Formula & Space group & System & Functional & Remark & Volume [Å³ per atom] \\
\hline
rhombohedral manganese telluride (Mn2Te3) & R-3c & -1.6% biaxial strain parallel to (0001) & GGA-PBEsol & doubtful & 21.6 \\